DFT results

| Compound | Space group | System | Theory | Remark | Mean electron mass [electron masses] |
|---|---|---|---|---|---|
| PbMg5Se6 | P3m1 | - | PBE | - | 0.99 |
| ordered Ge1.5Si1.5N4 | Pm | +2.4% equibiaxial strain in (100) | PBE | - | 0.34 |
| ordered MgGe0.5Sn0.5O3 | Cc | - | r2SCAN | - | 0.39 |
| In2Au2O3S3 | C2 | - | PW91 | - | 0.57 |
| ordered PbZr0.5Ti0.5O3 | P4mm | ε_[110] = -3%, uniaxial | PBE | - | 0.93 |
| ZnSiN2 | R-3m | strained +1.8% in shear between [0001] and [11-20] | PBEsol | - | 0.40 |
| Al3PAs2 | Imm2 | ε_[010] = -1%, uniaxial | r2SCAN | doubtful | 0.32 |
| Ba2YTaO6 | P4/mmm | - | PBEsol | - | 0.62 |
| Al3PAsSb | Cm | - | PBEsol | - | 0.32 |
| ordered KTa0.5Nb0.5O3 | P4mm | - | r2SCAN | doubtful | 0.44 |
| MgZn2O3 | C2/m | ε_[100] = +1.6%, uniaxial | PBEsol | - | 0.23 |
| MgTa2O6 | P42/mnm | - | revPBE | - | 1.68 |
| YAl5N6 | P-3m1 | lattice parameters set to YGa5N6 values | rSCAN | - | 0.62 |
| ordered Ba0.5Sr0.5TiO3 | P4/mmm | 6 GPa | rev-vdW-DF2 | - | 0.56 |
| TiPb3O6 | P4/mmm | - | RPBE | - | 0.23 |
| Mo4S5Se3 | Pm | +1.6% biaxial strain in the (001) plane | PBE+D3(BJ) | doubtful | 0.69 |